Calculations on a (11-20) slab of KICl2 (space group P6_3/mmc) (5.0-Å-thick slab) with LDA yield an electron affinity of 3.78 eV.